Within r²SCAN, Fe3Pt4Cu [P4/mmm] is found to have a magnitude of the Fe spin magnetic moment with spin-orbit coupling of 3.30 μ_B and a net spin moment μ_S from a spin-orbit calculation of 10.86 μB per formula unit. Mg2IrAu [Fm-3m] was studied in r²SCAN, where its volume equals 15.8 Å³ per atom. Within r²SCAN, Mg4Sb2O9 [P-1] is found to have an electron effective mass at 11° from the a axis of 0.42 m_0, a conduction-band effective mass at 17° to the b direction of 0.44 m_0 and a conduction-band effective mass at 16° from the normal to the (001) plane of 0.49 m_0. triclinic CrLi9N5 [P-1] was studied in r²SCAN, where its r2SCAN band gap before spin-orbit correction equals 1.37 eV. tetragonal GeMg2Rh2 [P4/mbm] was studied in r²SCAN, where its shear modulus equals 46.6 GPa, its E-modulus equals 124 GPa, its Poisson's ratio (μ) equals 0.33, its crystal density equals 6.58 g/cm3, its bulk modulus of elasticity equals 115 GPa and its universal anisotropy index A^U equals 1.2. Within HSE06, cubic Sb4Sn3 [P-43m] is found to have a calculated bandgap of 0.33 eV. tetragonal CoPt3Sc4 [I4/mmm] was studied in r²SCAN, where its Sc-3d N(E_F) per eV per Sc atom equals 0.48, its Co-3d N(E_F) per eV per Co atom equals 0.25 and its Pt-5d N(E_F) per eV per Pt atom equals 0.21. Within r2SCAN+SOC, Cs2Na2ThSe4 [C2/m] is found to have a spin splitting of the valence band of 0.00 meV, a spin-splitting parameter α of the valence band of 0.00 eV Å, a spin-orbit-induced spin splitting in the conduction band of 0.00 meV and a linear spin-splitting coefficient of the conduction band of 0.00 eV Å. TaPd [P4/nmm] was studied in r²SCAN, where its Ta 5d orbital occupancy per atom equals 3.9, its Ta 5d-band center vs. E_F (occupied states) equals -2.90 eV, its Pd 4d orbital occupancy per atom equals 9.1 and its Pd 4d-band center vs. E_F (occupied states) equals -3.98 eV. Mg3Rh3As [R-3m] was studied in r²SCAN, where its formation energy equals -0.53 eV per atom. tetragonal Al3Pd12V [P4/mmm] was studied in r²SCAN, where its crystal density equals 10.1 g/cm3. Within r²SCAN, wurtzite AlAs is found to have a bulk elastic modulus of 76 GPa. In the lab, AlAs (zincblende, F-43m) shows a bulk modulus of 77.9 GPa. Sc5HfGa6 [Immm] was studied in r²SCAN, where its principal EFG component V_zz at the Hf site equals -0.82 ×10²¹ V/m², its hafnium electric field gradient (EFG) asymmetry parameter equals 0.56, its Hf NQCC (absolute value) equals 66.6 MHz and its frequency of the uppermost Hf NQR line equals 13.8 MHz. Within r²SCAN, ErPtAl [Pnma] (remark: metallic, and in good metals electrons carry most of the heat) is found to have a ratio of bulk to shear moduli (K/G) of 3.03, a P-wave velocity V_P of 4.03 km/s, a transverse sound velocity of 1.93 km/s, an average speed of sound of 2.17 km/s, a Debye temperature of 242 K and a minimum lattice contribution to the thermal conductivity of 0.61 W/(m·K). Within r²SCAN, orthorhombic Ca2Cu3Ga4 [Fmmm] is found to have a volume of 17.9 Å³ per atom. tetragonal Au3Ca2Ge4Pt [P-4m2] was studied in r²SCAN, where its ρλ product along the least favorable axis equals 21.8 ×10⁻¹⁶ Ω m².